rhombohedral trifluorosulfonium tetrafluoroborate(01-15) (space group R3) by r2SCAN+rVV10 => γ_surf 0.15 J/m2